Within DFT (PBEsol), 6H-SiC in P63mc is found to have a hole conductivity effective mass (directional harmonic mean) of 0.613 mₑ. In experiments on it, the hole mass is 1 m_e (6H). Within SevenNet-l3i5 (machine-learned potential), MnVAsBi in P3m1 is found to have a volume per atom of 19.6 Å³ per atom.